H-terminated Si(001)-(2×1), reaction BCl3(g) + H* → BCl2* + HCl(g) (exchange with a surface group; the two bonds swap partners) at a surface Si atom, A = 2.36 nm² per surface cell by r2SCAN+rVV10 (remark: not checked against measurements) -> E_ads of the unreacted molecule (negative = bound) -0.26 eV, reaction energy from separated reactants to separated products 0.59 eV, E_rxn with the gaseous product still adsorbed, relative to the separated reactants 0.40 eV, desorption energy E_des (gaseous product) 0.18 eV
α-cristobalite SiO₂(101) with single silanols (one OH per surface Si) at 4.9 per nm², reaction O-H* + SiH3(NSi2H6) → O-SiH3* + disilazane (first ligand exchange), A = 1.63 nm² per surface cell by rev-vdW-DF2//r2SCAN+rVV10 (remark: not checked against measurements) -> E_ads of the unreacted molecule (negative = bound) -0.49 eV, reaction energy from separated reactants to separated products -0.45 eV, E_rxn with the gaseous product still adsorbed, relative to the separated reactants -0.82 eV, desorption energy E_des (gaseous product) 0.37 eV